compound, functional, remark, ΔE relative to the CsCl-type structure [meV atom⁻¹]
tetrataenite (NiFe), r2SCAN, doubtful: it includes the strain energy of another functional's geometry, -138.9